Calculated properties

oxygen vacancy in amorphous In–Sb–O (In:Sb = 5:1), E_F = E_CBM, μ = ½E(O₂)
functional: HISS
remark: a learned potential made the glass; not checked against measurements; some of its traps are shallow in r2SCAN, and may ionise in a larger cell; at some sites another trap is over 1 eV lower
standard deviation over sites of the formation energy (charge 0): 0.49 eV

monoclinic hafnia (P2₁/c), Ti interstitial (Tiᵢ), charge 0, atom: Ti with 6 O at 2.05 to 2.62 Å and 3 Hf at 2.49 to 2.84 Å, part of the defect
functional: HSE06 ΔSCF on r2SCAN geometries
remark: such values missed their lab check, which had only other elements; the ground state's spin is unsure
core-level Ti 2p binding-energy shift (relative to Ti on Hf's site at charge 0): -6.99 eV